mBEEF run on VMo2Si3C6 (P3m1), +3% uniaxial strain along [1-100], other dimensions held finished: electronic density of states near the Fermi level (within about 0.4 eV) = 0.303 states/eV per atom, strain energy = 10.98 meV atom⁻¹, tension-positive uniaxial stress = 10.61 GPa
GGA-PBEsol run on LaFe2Ga (P63/mmc), ferromagnetic order finished: electronic density of states near the Fermi level (within about 0.4 eV) = 0.978 states/eV per atom, near-EF spin polarization = -5.14 %, largest local spin magnetic moment μ_spin = 1.196 μB
GGA-PBEsol run on Nb10Si7 (P-31m) finished: electronic density of states near the Fermi level (within about 0.4 eV) = 0.487 states/eV per atom, Voigt–Reuss–Hill shear modulus = 117.3 GPa, Young's modulus E in the Hill approximation = 294.6 GPa, second-order elastic constant C11 = 381.1 GPa, second-order elastic constant C12 = 121.9 GPa, second-order elastic constant C13 = 109.1 GPa
HSE06 hybrid DFT run on Pb5Ge4Si7 (Pm), +3.6% shear strain between [010] and [001] finished: electronic density of states near the Fermi level (within about 0.4 eV) = 0.169 states/eV per atom
PBEsol+SOC run on PuIn (P4/mmm) finished: electronic density of states near the Fermi level (within about 0.4 eV) = 2.167 states/eV per atom, largest local spin magnetic moment μ_spin = 5.037 μB, maximum absolute site-resolved orbital moment m_orb = 2.014 μB
rMS-RPBEl run on TiW2Mo4Al (R-3m), ordered R-3m structure with 100% unlike-atom pairs finished: electronic density of states near the Fermi level (within about 0.4 eV) = 0.791 states/eV per atom
DFT-LDA run on NiAlCl6 (C2/m), +4.5% biaxial (100) strain at constant perpendicular cell length finished: electronic density of states near the Fermi level (within about 0.4 eV) = 0.391 states/eV per atom, near-EF spin polarization = 55.81 %, largest local spin magnetic moment μ_spin = 0.633 μB
r2SCAN meta-GGA run on In5AlN3Sb3 (P3m1) finished: electronic density of states near the Fermi level (within about 0.4 eV) = 0.295 states/eV per atom
GGA-PBEsol run on Mg3Sn3Se4Te2 (C2/m) finished: electronic density of states near the Fermi level (within about 0.4 eV) = 0.103 states/eV per atom
HSE06 hybrid DFT run on Pd2SnSb (Amm2) (remark: doubtful) finished: electronic density of states near the Fermi level (within about 0.4 eV) = 0.298 states/eV per atom
MS-B86bl run on Ba3Nb2HfO9 (P-3m1) finished: electronic density of states near the Fermi level (within about 0.4 eV) = 0.242 states/eV per atom
DFT-LDA run on In8Se3 (R-3m), cell parameters taken from Bi8Se3 finished: electronic density of states near the Fermi level (within about 0.4 eV) = 0.455 states/eV per atom
DFT-LDA run on ZrW4Se10 (P-3m1) finished: electronic density of states near the Fermi level (within about 0.4 eV) = 0.454 states/eV per atom
HSE06 hybrid DFT run on TaMnSe5 (P21/m), +1.5% uniaxial deformation along [010], cell otherwise fixed (remark: not the ground state) finished: electronic density of states near the Fermi level (within about 0.4 eV) = 0.173 states/eV per atom, near-EF spin polarization = 68.91 %, largest local spin magnetic moment μ_spin = 4.095 μB
rMS-RPBEl run on MgSn2HgSe4 (P2/m) finished: electronic density of states near the Fermi level (within about 0.4 eV) = 0.217 states/eV per atom
r2SCAN meta-GGA run on Cr6In6P2N (C2/m) finished: electronic density of states near the Fermi level (within about 0.4 eV) = 0.497 states/eV per atom, near-EF spin polarization = -1.62 %, largest local spin magnetic moment μ_spin = 3.146 μB